Formula; Space group; System; Method; Remark; Result
MgZr3Ir2NiIn2; Amm2; -; SevenNet-0 (machine-learned potential); -; average volume per atom 18.9 Å^3/atom
ordered Mo0.75W0.25Te2; Imm2; -0.8% uniaxial strain parallel to [100]; rev-vdW-DF2; -; "ΔE vs. the undeformed cell 0.653 meV atom⁻¹; applied uniaxial stress (σ > 0 for tension) -0.987 GPa"
ordered InAs0.875Sb0.125; P-4m2; (001) biaxial strain, ε = +2.4%; GFN1-xTB (tight binding); -; "ΔE vs. the undeformed cell 3.538 meV atom⁻¹; average of the two in-plane principal stresses (tension taken as positive) 0.826 GPa"
Pd7Cr3; C2/m; ferromagnetic order; PBEsol; -; "D(E) averaged from about 0.4 eV below to about 0.4 eV above E_F 1.146 states/eV per atom; DOS spin polarization near E_F 60.37 %; largest local spin magnetic moment μ_spin 2.914 μ_B"
Cu2ScLuO2Se2; P4mm; -4.5% [110] uniaxial strain, lateral dimensions fixed; mBJ; -; median energy of optical transitions 6.132 eV
Ac2CrAlO6; P4/mmm; -; r2SCAN+SOC; not the ground state; "largest local spin magnetic moment μ_spin 2.752 μ_B; max. abs. orbital moment on a single atom 0.021 μ_B"
La3AgO6; P2/m; on the lattice of La3CuO6; GW (G₀W₀@r2SCAN); -; calculated E_g (direct) 2.973 eV
TlLiGeF6; F-43m; -; HSE06@PBE; -; calculated E_g (direct) 5.948 eV